First-principles data

crystal  space group  experiment  theory  formation energy from the elements [eV/atom]
monocalcium aluminate (CaAl2O4)  #82  CaAl2O4 (amorphous): formation enthalpy = -545 kcal/mol, or -3.38 eV/atom (298 K, glass)  r²SCAN  -3.25
Ag2CuO4 (silver copper oxide)  #2  -  r2SCAN+U  -0.28
Fe-Co-Al compound Fe5Co4Al  #160  -  r²SCAN  -0.24
half-Heusler ScPtSb  -  -  r2SCAN+rVV10  -1.29
Tl6Se3I  #11  -  r2SCAN+rVV10  -0.42
Sr2Fe2O5 (strontium iron oxide)  #46  formation enthalpy = -509.6 kcal/mol (298 K)  r2SCAN+U  -2.42
MgPdO3  P-31c  -  r2SCAN+rVV10  -1.50
ScNb13N (scandium niobium nitride)  #123  -  r²SCAN  -0.23